Crystal, Symmetry, Theory, Remark, Result
O7PTi2V, "P1, No. 1", r2SCAN+U and HSE06, signs depend on the cell's orientation, piezoelectric stress coefficient (e31) 0.33 C/m²; piezoelectric stress coefficient (e32) -0.02 C/m²; piezoelectric stress coefficient (e33) 0.53 C/m²; piezoelectric stress coefficient (e34) 0.29 C/m²; piezoelectric stress coefficient (e35) -0.49 C/m²; piezoelectric stress coefficient (e36) -0.39 C/m²
Ti2Pd2GaSb, I-42d, r²SCAN, signs depend on the cell's orientation, piezoelectric stress coefficient (e14) 0.03 C/m²; piezoelectric stress coefficient (e36) 0.11 C/m²